the elementary step MoO2(NH2)Br2* → MoO2(NH)Br2* + H* on β-Mo2N(001) (Mo/N termination) was studied in harmonic transition-state theory on rev-vdW-DF2 (remark: this method missed its lab check on barriers), where its base-10 logarithm of the forward reaction rate constant in s⁻¹ at 200 °C equals -2.0, its base-10 logarithm of the forward reaction rate constant in s⁻¹ at 300 °C equals 0.7, its base-10 logarithm of the forward reaction rate constant in s⁻¹ at 400 °C equals 2.6 and its log₁₀(k_−1/s⁻¹), reverse step, per site with θ = 1 for each reacting adsorbate, T = 300 °C equals 2.5.
InGaZnO4 (R3m) with Ge on 25% of the In sites (3.1×10²¹ cm⁻³) (crystal with Ga and Zn in separate layers, periodic array of neutral dopants, at the undoped r2SCAN lattice, no spin-orbit coupling) was studied in HSE06 on r2SCAN geometries (remark: not checked against measurements), where its Fermi energy referenced to the CBM (RBA, dopant-free host, same electron density) equals 2.006 eV and its electronic density of states at EF from the undoped band structure, rigidly filled with the same number of conduction electrons equals 3.2e+21 per eV per cm³.
Within HSE06 on r2SCAN geometries, an O atom (bonded to 1 In, 1 Ga and 1 Zn; 3.62 Å from the defect) at an O vacancy (charge +2; the missing O was bonded to 2 In and 1 Ga; nearest metals In at 2.3 Å, In at 2.5 Å, Ga at 3.0 Å, In at 3.2 Å and Ga at 3.4 Å) in amorphous InGaZnO4 (remark: such values missed their lab check; a learned potential made the glass) is found to have an oxygen-17 quadrupolar coupling C_Q of -4.93 MHz.
the reaction RuCl(CO)3* → RuCl(CO)2* + CO* on Al-terminated RuAl(100) was studied in r2SCAN+rVV10//rev-vdW-DF2 (remark: this method puts whole depositions too far uphill), where its surface reaction energy ΔE, each adsorbate in its own cell equals 0.20 eV.
Within scalar-relativistic LDA, the manganese–rhenium neutral-atom pair in isolation (energies in the center-of-mass system, collision at zero impact parameter, lowest state found) (remark: not checked against measurements) is found to have a r_min(E = 300 eV) of 0.839 Å, a r_min(E = 1000 eV) of 0.636 Å and a r_min(E = 3000 eV) of 0.4602 Å.
The reaction Cl* + H* → HCl(g) (recombinative desorption) at two neighbouring top atoms (Ga-Cl and Ga-H) on GaN(0001) with H background coverage around the reaction site (H on 3 of every 4 surface atoms, 1.05 nm² slab cell) was studied in HSE06-D3(BJ)//r2SCAN+rVV10 (remark: not checked against measurements), where its ΔE to the non-interacting products (reaction energy) equals 3.72 eV.
the gas-phase dissociative ionization e⁻ + RuF2(CO) → RuF2⁺ + CO + 2 e⁻ was studied in CCSD(T)//ωB97X-D3(BJ) (remark: not checked against measurements), where its thermochemical threshold at 0 K equals 11.42 eV.
the reaction CoH(PF3)4(g) + SiCl4(g) + 3/2 H2(g) → CoSi(s) + 4 PF3(g) + 4 HCl(g) was studied in RPBE//rev-vdW-DF2 (remark: this method missed its lab check, putting depositions too far uphill), where its electronic energy of reaction equals 3.08 eV, its ΔG_rxn (200 °C, each gas at 1 bar) equals -0.61 eV, its ΔG_rxn (300 °C, each gas at 1 bar) equals -1.32 eV and its ΔG_rxn (400 °C, each gas at 1 bar) equals -2.02 eV.
Within r2SCAN meta-GGA, Hf_Al at the (112) APB in NiAl (space group Pm-3m, No. 221) (R = 1/2[11-1]) (remark: not checked against measurements) is found to have a ΔE_seg (site adjacent to the fault plane, nearest position, negative = segregation favored) of -0.327 eV and a ΔE_seg (most favorable site near the fault, negative = segregation favored) of -0.339 eV.
Within r2SCAN meta-GGA, an O atom (bonded to 1 Ga and 3 Zn; 3.76 Å from the defect) at interstitial H (charge +1; as a hydroxyl; nearest metals Ga at 2.4 Å, Zn at 2.6 Å, Zn at 2.7 Å, Zn at 2.8 Å and Ga at 3.2 Å) in amorphous indium gallium zinc oxide with an atomic ratio of In:Ga:Zn = 1:3:6 (remark: such values missed their lab check; a learned potential made the glass; the sign means little, as η is near 1) is found to have an oxygen-17 quadrupolar coupling C_Q of -3.19 MHz and an asymmetry parameter η of the electric field gradient tensor of 1.
Within rev-vdW-DF2//r2SCAN+rVV10, the reaction Si-H* + RuCpEt(CO)2 → Si-Et* + RuH(C5H5)(CO)2 (RuCpEt(CO)2 = dicarbonyl(cyclopentadienyl)(ethyl)ruthenium) on H-terminated Si(100)-(2×1), one H per surface dimer atom (slab cell with a surface area of 1.18 nm²) (remark: not checked against measurements) is found to have a reaction energy from the separated reactants to the adsorbed products of -1.13 eV, a ΔE_rxn (separated reactants → separated products) of -0.70 eV and a desorption energy of the gaseous by-product of 0.43 eV.
Within HSE06 (relaxed in HSE06), fluorine incorporated in place of oxygen in an amorphous oxide of In, Ga and Zn in the atomic ratio 2:3:1 (O site originally coordinated by two Ga at 1.85 and 2.02 Å and one In at 2.09 Å) (remark: a learned potential made the glass; not checked against measurements; one site in one model) is found to have an O vacancy filling energy relative to ½F2 (q = 0 empty, q = +1 filled, EF at the CBM, negative if exothermic) of -4.40 eV and an O vacancy filling energy relative to ½F2 (q = +2 empty, q = +1 filled, EF at the CBM, negative if exothermic) of -4.15 eV.
an extra Ru atom in amorphous HfSiO4 (charge -1, mean over cells' lowest sites) was studied in r2SCAN meta-GGA (remark: this method missed its lab check; a learned potential made the glass), where its nearest-neighbor distance of Ru equals 2.05 Å.
the reaction BH2N(C(CH3)(NCH(CH3)2))(CH(CH3)2)* → BHN(C(CH3)(NCH(CH3)2))(CH(CH3)2)* + H* on Co(0001) was studied in r2SCAN+rVV10//rev-vdW-DF2 (remark: not checked against measurements; its magnetic state may differ from rev-vdW-DF2's), where its surface reaction energy ΔE, each adsorbate in its own cell equals 0.02 eV.
Within ωB97M-V//ωB97X-D3(BJ), gaseous NbF4Cl (name: chlorotetrafluoroniobium) (remark: not checked against measurements) is found to have a vertical IE of 13.01 eV, an IE_ad of 11.22 eV, an E(neutral) − E(anion) with both at the neutral equilibrium geometry of 1.72 eV, an electron affinity E(optimized neutral) − E(optimized anion) of 2.47 eV and a VDE (anion) of 3.09 eV.
gaseous YH3 (name: yttrium trihydride) was studied in ωB97M-V without VV10//ωB97X-D3(BJ), where its μ equals 0.27 D.
Within r2SCAN with HSE06 band edges, Ge_Sn in rutile SnO2 (optimal growth conditions for doping, Ge at -3.25 eV and Sn at -3.41 eV on a chemical-potential scale where the pure elements are 0) (remark: not checked against measurements) is found to have a defect formation energy at the valence band maximum (q = +2) of 0.50 eV, a defect formation energy at the valence band maximum (q = 0) of 0.53 eV and a defect formation energy E^f for a mid-gap Fermi level of 0.53 eV.
Within r2SCAN+rVV10, a freestanding rutile-type TiO2 (P42/mnm) nanosheet with (100) faces and a thickness of 6 cation layers (2×2 surface unit cell, area 54 Å², NH3 adsorbed on both sides, 3 on each) (remark: not checked against measurements) is found to have a CN_eff (cation layer 1 from the surface, two-face average) of 5.2, a CN_eff (cation layer 2 from the surface, two-face average) of 5.8 and a CN_eff (cation layer 3 from the surface, two-face average) of 5.9.
Within HSE06 hybrid DFT, a vacancy of Al in theta-Al2O3 (space group C2/m) (charge 0, spin 3/2, on the Al site with 4 O at a mean 1.77 Å, about C2 symmetry, nucleus: O with 3 Al at 1.80 to 1.93 Å, 3.06 Å from the atom with the most spin, mean of 2 alike) (remark: the ground state is unsure) is found to have a site-projected net spin of p character (PAW sphere) of 0.414 electrons.
near-interface O interstitial in Si4O5N2/Si(001) (0.5 Å into the amorphous Si4O5N2 from interface 2, bonded to 2 Si at charge 0) was studied in TASK (remark: one site in one model; shallow levels aren't counted; the defect moves or rebonds away from this site), where its Fermi-level-independent charge state within the band gap of Si equals 0.00 e.
a regular Ge-O bond near the interface of GeO2 on Ge(001) (1.4 Å into the amorphous GeO2 from interface 1, total charge 0, reaction: Ge-O + HF → Ge-F + H-O) was studied in r2SCAN meta-GGA (remark: one path at one site in one model; may include a change elsewhere in the stack; the bonds that change differ from those named; more than one step, with one saddle converged; not checked against measurements), where its ETS − E(site⁰) − E(HF, gas) equals 0.20 eV.
vacant Te site in freestanding monolayer GaTe was studied in r2SCAN+rVV10 (remark: such values missed their lab check), where its transition level ε(1+/2+) measured from the VBM equals -0.28 eV, its transition level ε(1+/2+) measured down from the CBM equals 2.12 eV, its position of the +2/+1 defect transition level relative to E_vac equals -5.81 eV, its transition level ε(0/1+) measured from the VBM equals -0.02 eV, its transition level ε(0/1+) measured down from the CBM equals 1.87 eV and its position of the +1/0 defect transition level relative to E_vac equals -5.56 eV.
solid Ti(C12H20N)(C7H7) (C12H20N has SMILES CC(C)(C)c1ccc(C(C)(C)C)[n-]1, C7H7 has SMILES C1=CC=C[CH-]C=C1) (molecular crystal, space group P21/c, Z = 4 in the primitive cell, hypothetical structure based on the Zr analogue) was studied in rev-vdW-DF2 (remark: this method missed its lab check on differences between like compounds; this functional's sublimation energies depend on the pseudopotentials), where its ΔE_sub (static, no vibrations) equals 119.9 kJ mol⁻¹, its ΔH_sub(298 K) estimated as ΔE_static − 2RT equals 115.0 kJ mol⁻¹, its E(unrelaxed isolated molecule) − E(crystal per molecule) equals 121.4 kJ mol⁻¹ and its intramolecular energy change on going from the crystal conformation to the relaxed gas-phase conformation equals -1.4 kJ mol⁻¹.
Zr-doped InGaZnO4 (R3m, 6.25% of In sites, 7.7×10²⁰ cm⁻³) (non-SOC calculation, crystal with distinct Ga and Zn layers, ordered array of charge-neutral dopants, undoped lattice constants from r2SCAN) was studied in TASK on r2SCAN geometries (remark: the same calculation in HSE06 missed its lab check), where its calculated Eg(charged) − Eg(neutral) for the undoped host with as many extra electrons in jellium equals -0.023 eV, its absorption-edge blueshift for the pristine host with as many added electrons and a uniform compensating background equals 0.906 eV, its electron optical effective mass (undoped host, same electron concentration, jellium background) equals 0.399 m_0 and its unscreened plasma energy Ep of the undoped host with an equal conduction-electron density on a uniform positive background equals 1.63 eV.
Mo/Mo(110), single adatom at a close-packed step with alternating Mo and Co edge atoms was studied in RPBE (remark: the same calculation in r2SCAN+rVV10 missed its lab check on barriers; the added element's arrangement is assumed), where its Ea for hopping on the upper terrace equals 0.653 eV, its Ed for hopping along the lower side of the step edge equals 0.656 eV, its activation energy for step descent via the exchange mechanism, starting at the upper edge equals 0.317 eV and its Ehrlich–Schwoebel barrier for exchange (step-descent saddle energy minus terrace saddle energy) equals 0.183 eV.
Within LC-ωPBE-D3(BJ)/SMD//B3LYP-D4, the wet-etch step in which aqueous H2O2 breaks the Al-O bond of the Al2O3 cluster model Al(OH)F(H2O)-OAl(OH)2(H2O) while keeping its own O-O bond (3 added explicit waters, c(etchant) = 1 mol/L, via initial addition of the new group to the metal) (remark: this method missed its lab check; includes the metal's uptake of water; the metal may hold too few waters; forms with a further bridge, which can be much lower, were left out) is found to have a Gibbs energy ΔG of the post-reactive complex relative to the reactants at infinite separation (25 °C) of 19.7 kJ mol⁻¹.
Within r2SCAN on HSE06 geometries, Al_Ti in tetragonal SrTiO3 (charge 0, spin 1/2, about C1 symmetry, nucleus: O with 1 Al at 1.91 Å, 1 Ti at 1.91 Å and 3 Sr at 2.74 to 2.78 Å, 2.62 Å from the atom with the most spin) (remark: this charge is never the stable one; some of the distortion may be the host's own; the sign means little, as η is near 1) is found to have a quadrupolar coupling constant χ of oxygen-17 of 1.60 MHz.
Within r2SCAN+rVV10, the reaction Al(CH3CN)* + 3 F* → Al vacancy + AlF3(CH3CN)(g) at a top Al atom (originally bonded to 5 F) on five-coordinate site of α-AlF3(01-12) (A = 1.92 nm² per surface cell) (remark: not checked against measurements) is found to have an energy to desorb the etch product of 6.18 eV.
The reaction O-H* + butanal → O-(butanal·H)* on amorphous WO3 slab with a surface OH density of 4.1 per nm², modeling the native oxide on tungsten (slab cell with a surface area of 1.46 nm²) was studied in r2SCAN+rVV10 (remark: not checked against measurements; one patch of a glass that a learned potential made), where its reaction energy from the separated reactants to the adsorbed products equals -0.79 eV.
Within r2SCAN + SOC + Boltzmann transport with a constant mean free path, YNiIn2 (space group Cmcm, No. 63) (r2SCAN-relaxed structure, a < c < b) (remark: the same calculation in r2SCAN missed its lab check) is found to have a weak-field ordinary Hall coefficient at 295 K with the magnetic field along the a axis of 2.20 ×10⁻¹⁰ m³/C, an ordinary RH at 295 K (H ∥ b, low-field limit, negative if electron-like) of 5.49 ×10⁻¹⁰ m³/C, a low-field ordinary Hall coefficient RH at 295 K for B ∥ c of 3.17 ×10⁻¹⁰ m³/C and a directional mean of the ordinary Hall coefficient for ωcτ ≪ 1 at 295 K (RH < 0 for electrons) of 3.62 ×10⁻¹⁰ m³/C.
Within r2SCAN ΔSCF on r2SCAN+rVV10 geometries, a C atom (bonded to 3 H and Pt, and to Ti of the surface) of intact adsorbed Pt(MeCp)Me3 on clean (001) face of TiSi2 in the C54 structure (surface coverage 0.64 nm⁻²) (remark: its lab check passed, but had no case like this; the thin slab distorts; the surface is metastable, as it has a lower form; partly dissociated, with a bond stretched by over 18%; at best metastable, as a reacted form is lower) is found to have a C 1s core-level binding energy relative to EF (calibrated against one experimental peak) of 284.38 eV.
Within r2SCAN+rVV10, the reaction Sb (adatom) + Si (top layer) → Sb (top layer) + Si (adatom) (incorporation of an adatom) on clean Si(001)-2×1, strained by +3.0% in its plane (lateral cell size 2.51 nm²) (remark: a bare dimer is flat rather than buckled in some state; its k-points omit Γ, so the gap may be too wide; on this stretched face a flat dimer may be lower) is found to have a highest occupied level of the slab (with Sb as an adatom, relative to vacuum) of -5.02 eV, a lowest unoccupied level of the slab (with Sb as an adatom, relative to vacuum) of -4.65 eV, a highest occupied level of the slab (with Sb in the top layer, and the Si atom that it displaced as an adatom nearby, relative to vacuum) of -5.07 eV and a lowest unoccupied level of the slab (with Sb in the top layer, and the Si atom that it displaced as an adatom nearby, relative to vacuum) of -4.60 eV.